DFT results

HSE06 ΔSCF on r2SCAN+rVV10 geometries predicts that a surface C atom (bonded to 3 H, and to Xe of the adsorbate; 2.0 Å above the adsorbate-free surface's top heavy atom) beside reacted XeF2 (split into CH3FXe (with CH3 from the slab, with no bond to the surface) and F (on Si)) on (101) face of alpha-cristobalite (SiO$_2$) bearing 4.9 silicon-bonded CH$_3$ groups per square nanometer (coverage 0.61 per nm²) (remark: its lab check passed, but had no case like this; other products may be lower) has a C 1s core-electron binding energy (CEBE) from the adsorbate-free substrate's vacuum level on a scale anchored to one measured line of 290.54 eV.